compound & symmetry & case & theory & result \\
\hline
monoclinic Li$_3$Cs$_2$At$_5$ & C2/m & (100)-plane biaxial strain: +2.4% & optB88-vdW & strain-induced change in total energy 2.593 meV per atom; average in-plane stress (tensile positive) 0.380 GPa \\
monoclinic PbAg$_2$O$_2$ & C2/c & (010)-plane biaxial strain: +2.4%, cell clamped out of plane & PET-OMat-S (machine-learned potential) & strain-induced change in total energy 7.522 meV per atom; average in-plane stress (tensile positive) 2.545 GPa \\
AgCuAl2Te4 & I-4 & +2% biaxial strain in the (100) plane & PET-OMAD-S (machine-learned potential) & strain-induced change in total energy 3.825 meV per atom; average in-plane stress (tensile positive) 1.056 GPa \\
tetragonal ZnHg$_2$Cd$_2$S$_5$ & I$\bar{4}$m2 & (001)-plane biaxial strain: -1.5% & r²SCAN & strain-induced change in total energy 1.794 meV per atom; average in-plane stress (tensile positive) -0.799 GPa \\
2H-YCuO2 & P63/mmc & +1.6% biaxial strain in the (10-10) plane, other dimensions held & PET-OMat-S (machine-learned potential) & strain-induced change in total energy 7.700 meV per atom; average in-plane stress (tensile positive) 4.710 GPa \\
SeTe2 & P1 & +1% biaxial strain in the (001) plane, other dimensions held & DFT-LDA & strain-induced change in total energy 2.162 meV per atom; average in-plane stress (tensile positive) 1.145 GPa \\
Sc3InN4 & Pmmm & -2.4% biaxial strain in the (010) plane & r²SCAN & strain-induced change in total energy 19.43 meV per atom; average in-plane stress (tensile positive) -11.39 GPa \\
trigonal In$_2$NAs & P3m1 & (10$\bar{1}$0)-plane biaxial strain: +3%, cell clamped out of plane & PET-MAD-S 1.6 (machine-learned potential) & strain-induced change in total energy 21.30 meV per atom; average in-plane stress (tensile positive) 4.962 GPa \\
tetragonal Hg$_4$BeSe$_5$ & I$\bar{4}$ & (001)-plane biaxial strain: +2% & vdW-DF2 & strain-induced change in total energy 2.475 meV per atom; average in-plane stress (tensile positive) 0.658 GPa \\
CaO2 & Cmcm & -3% biaxial strain in the (001) plane & AM05 & strain-induced change in total energy 13.66 meV per atom; average in-plane stress (tensile positive) -5.433 GPa \\
hexagonal Al$_2$ScN$_3$ & P$\bar{6}$m2 & under uniaxial strain of +1.5% in the [1$\bar{1}$00] direction & MACE-MPA-0 (machine-learned potential) & strain-induced change in total energy 1.321 meV per atom; applied uniaxial stress (σ > 0 for tension) 2.556 GPa \\
tetragonal PtS & P4$_2$/m & (001)-plane biaxial strain: +0.75% & DFT-LDA & strain-induced change in total energy 1.486 meV per atom; average in-plane stress (tensile positive) 1.880 GPa \\
rhombohedral Al$_3$Ga$_4$PAs$_6$ & R3m & under uniaxial strain of -3% in the [0001] direction & SevenNet-0 (machine-learned potential) & strain-induced change in total energy 6.107 meV per atom; applied uniaxial stress (σ > 0 for tension) -2.783 GPa \\
zinc-blende CdS & F-43m & -1.5% uniaxial strain along [111] & Stillinger-Weber (force field) & strain-induced change in total energy 1.959 meV per atom; applied uniaxial stress (σ > 0 for tension) -1.684 GPa \\
zinc-blende ZnSe & - & uniaxial ε_[110] = +1%, ε$_⊥$ = 0 & SCAN & strain-induced change in total energy 0.327 meV per atom; applied uniaxial stress (σ > 0 for tension) 1.124 GPa \\
Ni6In5Sn & R32 & +2.25% shear strain between [0001] and [1-100] & PET-OMAD-S (machine-learned potential) & strain-induced change in total energy 1.579 meV per atom; τ 1.314 GPa \\
rhombohedral AlGa$_3$As$_2$Sb$_2$ & R3m & under uniaxial strain of +1% in the [1$\bar{1}$00] direction & Hartree-Fock & strain-induced change in total energy 1.006 meV per atom; applied uniaxial stress (σ > 0 for tension) 1.234 GPa \\
ScCo2Sn & Fm-3m & +3% biaxial strain in the (001) plane, other dimensions held & PET-OMat-S (machine-learned potential) & strain-induced change in total energy 24.92 meV per atom; average in-plane stress (tensile positive) 8.291 GPa \\
orthorhombic SnLi$_2$O$_3$ & Cmmm & under uniaxial strain of -1.2% in the [100] direction & r²SCAN & strain-induced change in total energy 1.252 meV per atom; applied uniaxial stress (σ > 0 for tension) -3.289 GPa \\
rhombohedral AlBNAs & R3m & (11$\bar{2}$0)-plane biaxial strain: -3%, cell clamped out of plane & r²SCAN & strain-induced change in total energy 31.19 meV per atom; average in-plane stress (tensile positive) -14.11 GPa \\
trigonal AlGa$_2$P$_2$As & P3m1 & (0001)-plane biaxial strain: +1.2% & PET-MAD-S 1.6 (machine-learned potential) & strain-induced change in total energy 3.169 meV per atom; average in-plane stress (tensile positive) 1.968 GPa \\
orthorhombic SiO$_2$ & Ibam & (010)-plane biaxial strain: -2.4% & PET-OMat-S (machine-learned potential) & strain-induced change in total energy 4.012 meV per atom; average in-plane stress (tensile positive) -2.049 GPa \\
tetragonal HfO$_2$ & - & under uniaxial strain of +3% in the [001] direction & DFT-LDA & strain-induced change in total energy 9.293 meV per atom; applied uniaxial stress (σ > 0 for tension) 8.783 GPa \\
orthorhombic In$_2$Al$_2$PAsSb$_2$ & Fmm2 & uniaxial ε_[100] = +2%, ε$_⊥$ = 0 & r²SCAN & strain-induced change in total energy 3.667 meV per atom; applied uniaxial stress (σ > 0 for tension) 2.061 GPa \\